Computed values

[GW (G₀W₀@r²SCAN)] Y2O2(CN2) (P63/mmc): calculated least direct gap = 5.97 eV, quasiparticle weight at valence top = 0.79, quasiparticle weight at conduction bottom = 0.85, calculated band gap with spin-orbit coupling = 5.92 eV, calculated least direct gap with spin-orbit coupling = 5.95 eV
[HSE06] Sr2CdBr6 (P-3, No. 147): calculated least direct gap = 3.90 eV, calculated band gap with spin-orbit coupling = 3.77 eV, calculated least direct gap with spin-orbit coupling = 3.77 eV
[HSE06] Ba3Y2MoO9 (Immm): calculated least direct gap = 2.78 eV, calculated band gap with spin-orbit coupling = 2.76 eV
[HSE06] K2CuCl3 (Pnma, No. 62): calculated least direct gap = 4.07 eV, calculated band gap with spin-orbit coupling = 4.01 eV